DFT results

| formula | space group | theory | ΔH$_{f}$ [eV/atom] |
|---|---|---|---|
| LiBeVO4 | I212121 | r2SCAN meta-GGA | -2.62 |